First-principles data

DFT (LDA) run on Cu5Ge(100) slab in C2/m, slab thickness = 7.6 Å finished: calculated band gap = 0.00 eV
PET-OMat-S+D3(BJ) (machine-learned potential) run on Ga6TeSe2S3 in P3m1 finished: bulk modulus = 31 GPa
MACE-MPA-0 (machine-learned potential) run on Pd4Ag3Ga in I4/mmm finished: volume = 16.2 Å³/atom
DFT-PBEsol run on MgYAl4 in Immm finished: density of states within about 0.2 eV of the Fermi level = 0.368 states/eV per atom, shear modulus (Hill average) = 50.46 GPa, Young's modulus (Hill average) = 121.5 GPa, Poisson's ratio (Hill average) = 0.204, longitudinal speed of sound in a polycrystal = 6.568 km/s, transverse speed of sound in a polycrystal = 4.006 km/s
DFT (r2SCAN) run on Na2AuSb in Cmcm, point defect Ge_Sb, x_Ge = 12.5% finished: lattice constant a = 9.253 Å, lattice constant b = 7.636 Å, lattice constant c = 5.672 Å, mean distance from the doped site to its 2 nearest neighbours = 2.520 Å, change in volume per atom = -2.490 %
hybrid DFT (HSE06) run on LaNdAl2O2Se4 in Cm finished: net magnetic moment = 0.30 μB/atom
DFT-PBEsol run on Sr2PdGe2 in C2/m finished: lowest optical phonon at the zone centre (negative if imaginary) = 49.01 cm⁻¹
DFT-PBEsol run on ordered Mg0.4Cd0.4Hg0.2Te(100) slab in Imm2, slab thickness = 4.6 Å finished: ionization energy = 5.53 eV
DFT-PBEsol run on LaAg2Zn2(100) slab in I4/mmm, slab thickness = 6.4 Å finished: surface energy = 1.04 J/m2
DFT (r2SCAN) run on Magnéli phase Ti6O11, point defect Bi_Ti (site 5 of 6), substituted fraction x = 1/12 finished: density of states within about 0.4 eV of the Fermi level = 0.363 states/eV per atom, spin polarisation near the Fermi level = 48.16 %, net spin moment of the cell = 2.997 μB, largest spin moment on one atom = 0.483 μB
SevenNet-l3i5+D3(BJ) (machine-learned potential) run on Nb2Co2GaSb in I-42d finished: elastic constant C44 = 26.98 GPa, Poisson's ratio (Hill average) = 0.395, longitudinal speed of sound in a polycrystal = 5.269 km/s, transverse speed of sound in a polycrystal = 2.192 km/s, elastic Debye temperature = 289.7 K
hybrid DFT (HSE06) run on K2VCl3F in Immm (remark: not the ground state) finished: net magnetic moment = 0.43 μB/atom
DFT (r2SCAN) run on HfZr2Rh2NiAl3 in Cm, neutral Hf-on-Rh antisite, 27-atom cell finished: mean outward shift of the defect site's first shell of neighbours = 0.077 Å, largest shift of a host atom = 0.222 Å
hybrid DFT (HSE06) run on SrB2S4 in P2/m, As substituting for S (site 1 of 2), 1 in 16 finished: lattice constant a = 5.213 Å, lattice constant b = 10.28 Å, lattice constant c = 10.39 Å, mean distance from the doped site to its 2 nearest neighbours = 2.075 Å, change in volume per atom = 1.209 %
SG4 run on Y3Ru3Zn8 in C2/m, neutral point defect Ru_i, 28-atom supercell, referenced to the pure elements (remark: doubtful: it includes the strain energy of another functional's geometry) finished: formation energy = 0.96 eV
r²SCAN0 run on Sc2MnNiO6 in P21/c, neutral O vacancy (site 2 of 3), 40-atom cell (remark: not the ground state) finished: calculated widest gap near the Fermi level = 2.379 eV, calculated gap between filled and empty levels = 2.379 eV, net spin moment of the cell = 20 μB, largest spin moment on one atom = 3.379 μB